Calculated properties

PBEsol on r2SCAN geometries predicts that an interstitial K atom in amorphous hydrogenated silicon nitride, a-SiN:H, containing 20 at.% H (total charge +1, E_F halfway between the band edges, sample mean over cells with the metal at each cell's lowest-energy site) (remark: not checked against measurements; the glass is a bond-switching model; the guest binds to a flaw of the glass in some cells) has a formation energy with μ_K = E(bulk K) of -1.17 eV and an E_sol (ref. free K atom) of -2.09 eV.